Simulation summary

Formula & Symmetry & System & Functional & Remark & Result \\
\hline
Sr-Ru-Ga compound SrRuGa & P4/nmm & (101) facet, 11.3 Å thick layer & HSE06 & doubtful: it includes the strain energy of another functional's geometry & specific surface energy 1.08 J m⁻² \\
niobium copper silicide Nb$_{2}$Cu$_{3}$Si & P6$_{3}$/mmc & Cr-on-Nb substitution, 1 out of 12 & r2SCAN & - & average DOS within approximately ±0.4 eV of the Fermi level 0.731 states/eV per atom; spin polarization ratio near the Fermi energy -5.66 %; net magnetic moment of the simulation cell (spin only) 3.356 μ_B; maximum local spin moment 3.523 μ_B \\
Sr-Al-In-Bi compound Sr$_{2}$AlInBi$_{4}$ & Pmma & - & HSE06 & - & calculated band gap E$_{g}$ 0.00 eV \\
Nb-Co-Al compound NbCoAl$_{5}$ & P4/mmm & neutral vacant Al site (12-fold site), 28-atom supercell & rVV10 & - & average DOS within approximately ±0.4 eV of the Fermi level 0.444 states/eV per atom \\
Ru-Ir-Cu-Al compound Ru$_{2}$Ir$_{2}$CuAl$_{3}$ & R$\bar{3}$m & (11$\bar{2}$0) facet, 10.5 Å thick layer & PET-OMAD-S (machine-learned potential) & - & specific surface energy 2.25 J m⁻² \\
calcium hafnium vanadium oxide CaHfV$_{2}$O$_{8}$ & I$\bar{4}$m2 & neutral vacant vanadium site (site 1 of 2), 36-atom supercell & HSE06 & doubtful & calculated largest spacing between adjacent energy levels near the Fermi level 1.145 eV \\
Mg3SSe2 & Cc & (010) surface, 6.2 Å film & N12-SX & - & calculated band gap E$_{g}$ 3.81 eV \\
CGe$_{5}$Sn$_{2}$ & Pm & - & SG4 & - & average DOS within approximately ±0.4 eV of the Fermi level 0.182 states/eV per atom \\
strontium magnesium silicide Sr$_{2}$Mg$_{5}$Si$_{3}$ & Cmm2 & Ba-on-Sr substitution (12-fold site), 1 out of 6 & HSE06 & - & average DOS within approximately ±0.4 eV of the Fermi level 0.208 states/eV per atom \\
Y-Ni-Al compound YNi$_{2}$Al$_{2}$ & I4/mmm & (100) facet, 5.9 Å thick layer & HSE12s+SOC & - & average DOS within approximately ±0.2 eV of the Fermi level 0.474 states/eV per atom \\
Pd2Se3 & R-3c & (0001) surface, 10.9 Å film & PET-OMat-S (machine-learned potential) & - & specific surface energy 0.12 J m⁻² \\
Ni-Ag-Al compound Ni$_{2}$AgAl$_{3}$ & P4/mmm & (110) facet, 6.1 Å thick layer & LDA & doubtful: it includes the strain energy of another functional's geometry & specific surface energy 1.77 J m⁻² \\
C$_{3}$HfN$_{3}$Ti$_{5}$ & P4mm & - & PBEsol & - & average DOS within approximately ±0.4 eV of the Fermi level 0.316 states/eV per atom \\
(110)-oriented CdClO$_{2}$Sb surface & P2$_{1}$/m & 9.9 Å thick layer & r²SCAN+rVV10 & - & conduction band minimum below the vacuum level 3.56 eV \\
Sc-Ti-Ru compound Sc$_{5}$TiRu$_{6}$ & Cmmm & neutral vacant Ru site (next to 6 Ru, 6 Sc and 2 Ti), 36-atom supercell & r2SCAN & - & mean outward NN displacement Δr around the defect 0.004 Å; largest displacement of a host atom 0.160 Å \\
V-Al compound V$_{7}$Al & R$\bar{3}$m & Tl-on-Al substitution, 1 out of 4 & PBEsol & - & substitution energy 1.53 eV \\